DFT results

HSE gives Al on Ga's site next to Mn on Ga's site in wurtzite GaN (P63mc) (charge -1, spin 5/2, about C1 symmetry, nucleus: Mn with 4 N at 2.07 to 2.08 Å, part of the defect and with the most spin) (remark: transition-metal guests' couplings missed their lab check; the orbital term is left out, and may be large) a lowest-magnitude ⁵⁵Mn principal HFCC A_ii of -108 MHz, a principal value of A(⁵⁵Mn) with the second-largest magnitude of -108 MHz, a ⁵⁵Mn hyperfine matrix eigenvalue with the largest absolute value of -109 MHz and a ⁵⁵Mn A_iso (core-polarisation contribution) of -224 MHz.